{"formula": "tetragonal TaLaO4", "sg": "P-4m2", "xc": "SevenNet-0 (machine-learned potential)", "E_f [eV atom⁻¹]": -2.96}
{"formula": "monoclinic Sn2Cu4Te5S", "sg": "Cm", "xc": "DFT-r2SCAN", "electronic DOS in a window of about ±0.4 eV centered on the Fermi energy [states/eV per atom]": 0.562}
{"formula": "triclinic Zn2As2O7", "sg": "P-1", "xc": "DFT-HSE06", "calculated E_gap [eV]": 4.09}
{"formula": "hexagonal LiNaB2C2", "sg": "P-6m2", "xc": "DFT-PBEsol", "calculated E_gap [eV]": 0.86}
{"formula": "rhombohedral In2YKCl6", "sg": "R3", "case": "[1-100], [0001] shear strain component = +3%", "xc": "DFT-PBEsol", "remark": "doubtful", "CBM effective mass [m_e]": 1.63}
{"formula": "RaSr2RhO5", "sg": "Immm", "case": "on the lattice of BaSr2RhO5", "xc": "DFT-HSE06", "remark": "doubtful: the k-mesh, or the interpolation on it, may be too coarse", "electronic DOS in a window of about ±0.2 eV centered on the Fermi energy [states/eV per atom]": 0.108}
{"formula": "SiGe3N4O2", "sg": "P1", "case": "+4.5% biaxial strain in the (001) plane, other dimensions held", "xc": "DFT-PBEsol", "CBM effective mass [m_e]": 0.33}
{"formula": "cubic Hf4BC3", "sg": "Pm-3m", "xc": "DFT (LDA)", "remark": "doubtful: it includes the strain energy of another functional's geometry", "E_f [eV atom⁻¹]": -0.85}